{"compound": "In4GeTe5", "space_group": "I4/m", "system": "(001) surface", "method": "r2SCAN+rVV10", "E_surf [J/m²]": 0.39}
{"compound": "MoNb4Ti2Hf", "space_group": "C2/m", "system": "(10-2) surface", "method": "DFT-r2SCAN", "E_surf [J/m²]": 2.19}
{"compound": "Cd2Sn2SbP3", "space_group": "C2", "system": "(010) surface", "method": "r2SCAN+rVV10", "E_surf [J/m²]": 0.76}
{"compound": "Mg2SeS", "space_group": "R-3m", "system": "(10-14) surface", "method": "DFT-r2SCAN", "E_surf [J/m²]": 0.43}
{"compound": "Be3ZnSe4", "space_group": "Pmn21", "system": "(110) surface", "method": "r2SCAN+rVV10", "E_surf [J/m²]": 0.60}
{"compound": "MoTc4BeSi2", "space_group": "I4/mcm", "system": "(211) surface", "method": "DFT-r2SCAN", "E_surf [J/m²]": 2.64}
{"compound": "In2AsSe", "space_group": "P4/mmm", "system": "(101) surface", "method": "DFT-r2SCAN", "E_surf [J/m²]": 0.39}
{"compound": "BiPb2In", "space_group": "I4/mmm", "system": "(110) surface", "method": "DFT-r2SCAN", "E_surf [J/m²]": 0.31}